First-principles data

| formula | space group | system | theory | remark | metastable (2−/3−) level relative to the valence band maximum [eV] |
|---|---|---|---|---|---|
| HfO2 | Pca21 | Ta on Hf's site | PBE0 | some electrons of Ta_Hf(-3) may be the host's own | 5.66 |